First-principles data

[B3LYP-D4/C-PCM] intermediate in the aqueous oxidation of the Ge-H bond of GeH(GeH3)F-H (a cluster model of germanium) by peracetic acid, 3 further explicit waters, etchant at 1 mol/L, multistep oxidation; at this point: adduct: distance between the central Ge and the leaving H = 1.530 Å, internuclear separation R(Ge–O) of the new bond = 2.435 Å, angle θ between the newly formed bond and the bond to the leaving group (LG) = 81 °
[B3LYP-D4/C-PCM] the transition state in the aqueous oxidation of the Ge-H bond of GeH(GeH3)2-H (a cluster model of germanium) by H2O2, 6 further explicit waters, etchant at 1 mol/L, one-step oxidation; at this point: Ge-O forms, H-O forms, Ge-H breaks, O-O breaks and H transfer: distance between the central Ge and the leaving H = 1.666 Å, magnitude of the imaginary vibrational frequency = 862 cm^-1, interatomic distance r(Ge-O) for the developing bond = 2.943 Å, attack angle relative to the bond to the leaving group = 9 °
[B3LYP-D4/C-PCM] second transition state in the aqueous cleavage of the Ge-H bond of GeH(GeH3)2-H (a cluster model of germanium) by OH⁻, 6 further explicit waters, etchant at 1 mol/L, direct path with no adduct; at this point: H transfer: distance between the central Ge and the leaving H = 3.435 Å, magnitude of the imaginary vibrational frequency = 1357 cm^-1
[ωB97X-D3(BJ)] protonolysis reaction GeH4(g) + HI(g) → GeH3I(g) + H2(g): length of the first reactant's germanium–hydrogen bond undergoing reaction = 1.53 Å, Mayer bond order of the reacting Ge-H bond in the first reactant = 0.96, Hirshfeld charge of Ge in the first reactant = 0.24 e, H–I interatomic distance for the bond undergoing reaction in the second reactant = 1.61 Å, BO_Mayer(H–I) of the reacting bond in reactant 2 = 0.99
[ωB97X-D3(BJ)] gaseous GeH2, name: germylene: distance from central Ge to ligand H = 1.587 Å, H-Ge-H bond angle = 92 °
[B3LYP-D4/C-PCM] first intermediate in the aqueous cleavage of the Ge-H bond of Ge(GeH3)F2-H (a cluster model of germanium) by HF2⁻, 3 further explicit waters, etchant at 1 mol/L, associative path; at this point: adduct: distance between the central Ge and the leaving H = 1.533 Å
[B3LYP-D4/C-PCM] the intermediate in the aqueous cleavage of the Ge-H bond of Ge(OH)3-H by HF2⁻, 3 further explicit waters, etchant at 1 mol/L, associative path; at this point: adduct: distance between the central Ge and the leaving H = 1.529 Å, internuclear separation R(Ge–F) of the new bond = 1.930 Å, angle θ between the newly formed bond and the bond to the leaving group (LG) = 90 °
[B3LYP-D4/C-PCM] GeH2(GeH3)–H molecule in an aqueous medium, before reaction begins at the bond denoted by the dash: distance between the central Ge and the leaving H = 1.543 Å
[B3LYP-D4/C-PCM] second intermediate in the aqueous cleavage of the Ge-H bond of Ge(GeH3)2F-H (a cluster model of germanium) by OH⁻, 3 further explicit waters, etchant at 1 mol/L, associative path; at this point: with the bond broken and a new group on the center: distance between the central Ge and the leaving H = 3.473 Å, internuclear separation R(Ge–O) of the new bond = 1.800 Å, angle θ between the newly formed bond and the bond to the leaving group (LG) = 41 °
[PBE0-D3(BJ)] gaseous GeH2Et2: Ge-H bond length (central atom to ligand) = 1.536 Å, Ge-C bond length (central atom to ligand) = 1.957 Å, intrinsic atomic orbital charge on the central Ge = 0.65 e, Bader charge of the central Ge atom = 1.46 e
[ωB97X-D3(BJ)] gaseous GeH2(OH)⁺, singlet, cation of: dihydrido(hydroxo)germanium: distance from central Ge to ligand H = 1.511 Å, r(Ge-O) = 1.696 Å, H-Ge-H bond angle = 129 °, smallest angle between Ge–H and Ge–O bonds at the same Ge atom = 112 °, θ_max(H–Ge–O) = 119 °
[ωB97X-D3(BJ)] gaseous GeH2Me2, name: dimethylgermane: distance from central Ge to ligand H = 1.541 Å, distance from central Ge to ligand C = 1.954 Å, C-Ge-C bond angle = 110 °, angle between the Ge–C and Ge–H bonds = 110 °, H-Ge-H bond angle = 108 °